First-principles data

Crystal & Space group & System & Functional & Mean fractional linewidth ⟨Γ/ω⟩ at T = 100 K from the r2SCAN+U phonon Boltzmann equation [%] & κ$_{C}$/(κ$_{P}$ + κ$_{C}$) at T = 100 K (r2SCAN+U phonon BTE) [%] \\
\hline
ScV$_{2}$O$_{6}$ & Cm, No. 8 & temperature: 100 & Boltzmann equation in r2SCAN+U & 1.24 & 1.12 \\
K4Fe(P3O9)2·4H2O & P-1 & temperature: 100 & Boltzmann equation in r2SCAN+U & 3.84 & 23.70 \\